Compound & Symmetry & Case & Method & Result \\
\hline
RuTiSi(110) & Ima2, No. 46 & - & DFT (r2SCAN) & E_surf 2.6 J m⁻² \\
CuAlSnS4 & Imma & - & r²SCAN+rVV10 & lattice contribution to the thermal conductivity at 300 K, maximized over direction (Boltzmann equation, r2SCAN functional) 7.58 W/m·K \\
YCu3Cr4O12 & Im-3 & - & r²SCAN+U & theoretical density 5.90 g/cm^3; energy above the convex hull of competing phases 7 meV atom⁻¹; total density of states (TDOS) at EF 0.15 per eV per atom \\
Co₇Fe₃(110) & P4/mmm, No. 123 & - & DFT (r2SCAN) & vacuum work function 4.9 eV \\
BiRhTe & P213 & (100) surface & DFT (r2SCAN) & E_surf 0.7 J m⁻² \\
PtPb₂O₄ & P4₂/mbc, No. 135 & temperature: 300 & hybrid DFT (HSE06) & lattice thermal conductivity (LTC) along the highest-LTC direction, HSE06-BTE, 300 K 6.20 W/m·K; HSE06-BTE average κ_lat at 300 K with no isotope scattering 3.61 W/m·K; 4ph share of the total scattering rate of heat-carrying phonons at 300 K (HSE06 phonon BTE) 12.4 %; phonon mean-free-path at a normalised accumulated thermal conductivity of 0.5 at 300 K (Peierls–Boltzmann equation, HSE06) 53.8 nm; κph(300 K) along a from HSE06 Boltzmann transport calculations 2.28 W/m·K; κ_lat along the b axis at 300 K from the phonon Boltzmann equation in HSE06 2.28 W/m·K \\
L21 AlHfNi₂ & - & - & linear response in r²SCAN & electron-phonon coupling constant λ (r2SCAN) 0.67 \\
BeHgS₂ & I-42d, No. 122 & - & the Bethe-Salpeter equation for an X-ray absorption spectrum (on r²SCAN's bands) & X-ray absorption cross section at the first maximum of the sulfur K edge from the Bethe–Salpeter equation 0.23 Mb \\